DFT results

AlReRu (space group P4mm) by r²SCAN => density 12.58 g/cm³, cohesive energy 6.21 eV/atom, states at Fermi level 0.534 per eV per atom
Be13Cu2Te14 (space group P3m1) by r²SCAN+rVV10 => shear modulus 40 GPa, Young's modulus 98 GPa